First-principles data

Formula & Space group & System & Method & Remark & Result & experiment \\
\hline
Mg4ZnSTe4 & P1 & - & GGA-PBEsol & - & hole eff. mass (directional harmonic avg.) 0.450 m0; median of the optical transition energies 4.892 eV & - \\
ScAuAg & - & thin film exposing the (100) face, ca. 9 Å thick, outermost silver exchanged for palladium & HISS+SOC & - & theoretical E_gap 0.0 eV & - \\
CaPd12Sn3 & P4/mmm & - & MS-PBEl & - & density of states within about 0.4 eV of the Fermi energy 0.568 states/eV per atom & - \\
MgIn2Ga & I-4m2 & - & GGA-PBEsol & - & average volume per atom 22 Å³ per atom & - \\
Ti5NbRu6 & Immm & neutral titanium-on-ruthenium antisite defect (next to 1 Nb and 7 Ti), supercell size: 24 atoms & GGA-PBEsol & - & density of states within about 0.4 eV of the Fermi energy 0.493 states/eV per atom & - \\
Ba3MnN3 & P63/m & - & HSE06 & doubtful: it includes the strain energy of another functional's geometry & ΔEf -0.5 eV per atom & - \\
Y3NiIn2Ga3(10-10) & P-62m & 18.4 Å thick film & r²SCAN & - & mean NN distance 2.734 angstrom; slab thickness between the outermost nuclei 17.09 angstrom; shortest interatomic contact 2.602 angstrom & - \\
MnFe6Ga6 & Immm & neutral iron vacancy (site 2 of 2), 26-atom cell, μi = μi(pure element) & GGA-PBEsol & - & E_form 1.6 eV & - \\
TiCrN2 & P-3m1 & Sn substituting for Cr (site 1 of 2), 1 in 12 & r²SCAN & not the ground state & density of states within about 0.4 eV of the Fermi energy 0.278 states/eV per atom; spin polarisation near the Fermi level -7.98 %; total spin magnetic moment of the cell 28.95 μB; largest atomic spin magnetic moment 2.634 μB & - \\
Si2GeSn & P-3m1 & bismuth replacing germanium, 1/8 substitution & r²SCAN & - & theoretical gap between the highest occupied and lowest unoccupied levels 0.000 eV & - \\
In4Al4As5Sb3 & Cm & - & OFR2 & - & ΔEf -0.3 eV per atom & - \\
Ag2SnTe3(100) & Cmc21 & 20.2 Å thick film & HISS & - & theoretical E_gap 1.2 eV & bulk Ag2SnTe3 (phase not stated): band gap = 0.08 eV (thermal gap, transport) \\
Sc2CuSe4 & I41/amd & - & r²SCAN & - & density of states within about 0.4 eV of the Fermi energy 0.497 states/eV per atom & - \\
LaYRu2Si2 & P4mm & strontium replacing lanthanum, Sr doping level: 12.5% & r²SCAN & - & density of states within about 0.4 eV of the Fermi energy 0.599 states/eV per atom & - \\
YAg2Si2 & I4/mmm & neutral Si interstitial, 25-atom cell, from the pure elements & MS-PBEl & doubtful: it includes the strain energy of another functional's geometry & E_form 3.6 eV & - \\
La2ZnIn & P4/mmm & (110) surface, 8.0 Å film & r2SCAN+SOC & - & electron work function 3.2 eV & - \\